Calculated properties

GaN (gallium(III) nitride), Cr_Ga center, charge -1, spin 2, about C3v symmetry, nucleus: Ga with 4 N at 1.89 to 1.96 Å, 3.2 Å from the atom with the most spin, mean of 6 alike / hybrid DFT (HSE06) / quadrupole coupling eQVzz/h of ⁶⁹Ga -14.3 MHz / field-gradient asymmetry η 0.20 / net spin on the atom (in its Voronoi cell) 0.016 electrons / net s spin on the atom (in its PAW sphere) 0.003 electrons / net p spin on the atom (in its PAW sphere) 0.004 electrons / net d spin on the atom (in its PAW sphere) 0.004 electrons
beta-Ga2O3 (C2/m), Hf on Ga's site next to Zn on Ga's site, charge +1, spin 1/2, on the Ga site with 4 O at a mean 1.84 Å and the Ga site with 6 O at a mean 2.00 Å, about C1 symmetry, nucleus: Ga with 4 O at 1.81 to 1.90 Å, 1.9 Å from the atom with the most spin / r2SCAN on HSE06 geometries / quadrupole coupling eQVzz/h of ⁶⁹Ga 25.8 MHz / net spin on the atom (in its Voronoi cell) -0.005 electrons